Task: estimate the r²SCAN+rVV10 with HSE06 band edges result for ScAlN₂(010) [wurtzite (10-10)] covered by MgSe(100).
Answer: VBM of MgSe relative to ScAlN₂ -0.10 eV and CBM of MgSe relative to ScAlN₂ -1.78 eV

Q: What does r²SCAN+rVV10 with HSE06 band edges give for Si₂CN₄(100) covered by tetragonal GeO₂(100)?
A: The VBM of GeO₂ relative to Si₂CN₄ is -1.85 eV and the CBM of GeO₂ relative to Si₂CN₄ is -3.87 eV.

Q: What does r²SCAN+rVV10 with HSE06 band edges give for P42/mnm SnO2(101) on Pmn21 Te2SO7(110)?
A: The VBM of SnO₂ relative to Te₂SO₇ is -1.02 eV and the CBM of SnO₂ relative to Te₂SO₇ is -2.99 eV.

Task: estimate the r²SCAN+rVV10 with HSE06 band edges result for Te(101̄0) covered by LaP(100).
Answer: VBM of LaP relative to Te -0.02 eV and CBM of LaP relative to Te -0.35 eV

Q: What does r²SCAN+rVV10 with HSE06 band edges give for HgCdTe₂(100) [zincblende (110)] covered by CdTe(110), coincidence cell 4 (remark: this method missed its lab check)?
A: The VBM of CdTe relative to HgCdTe₂ is -0.28 eV and the CBM of CdTe relative to HgCdTe₂ is 0.58 eV.

Task: estimate the r²SCAN+rVV10 with HSE06 band edges result for SnSe(010) (Cmcm) covered by tetragonal PbTiO₃(210).
Answer: VBM of PbTiO₃ relative to SnSe -2.05 eV and CBM of PbTiO₃ relative to SnSe 0.32 eV

Task: estimate the r²SCAN+rVV10 with HSE06 band edges result for hexagonal GaN(112̄0) covered by La₂Sn₂O₇(100).
Answer: VBM of La₂Sn₂O₇ relative to GaN -1.00 eV and CBM of La₂Sn₂O₇ relative to GaN 0.24 eV

Task: estimate the r²SCAN+rVV10 with HSE06 band edges result for Rb₂Te(110) covered by tetragonal PbTiO₃(100).
Answer: VBM of PbTiO₃ relative to Rb₂Te -1.26 eV and CBM of PbTiO₃ relative to Rb₂Te -0.92 eV

Q: What does r²SCAN+rVV10 give for MgGeP₂(001) covered by AlInAs₂(001) [zincblende (100)] (remark: not checked against measurements)?
A: The VBM of AlInAs₂ relative to MgGeP₂ is 0.44 eV and the CBM of AlInAs₂ relative to MgGeP₂ is -0.11 eV.

Task: estimate the r²SCAN+rVV10 with HSE06 band edges result for Fm-3m BaO(100) on P42/mnm SnO2(100).
Answer: VBM of BaO relative to SnO₂ 2.75 eV and CBM of BaO relative to SnO₂ 3.12 eV

Task: estimate the r²SCAN+rVV10 with HSE06 band edges result for ferroelectric orthorhombic ZrO₂(100) covered by SiO₂(110) (I4̄2d).
Answer: VBM of SiO₂ relative to ZrO₂ -1.25 eV and CBM of SiO₂ relative to ZrO₂ 1.07 eV

Task: estimate the r²SCAN+rVV10 with HSE06 band edges result for Cs₂S(101) covered by hexagonal CdSe(101̄0).
Answer: VBM of CdSe relative to Cs₂S -1.50 eV and CBM of CdSe relative to Cs₂S -3.26 eV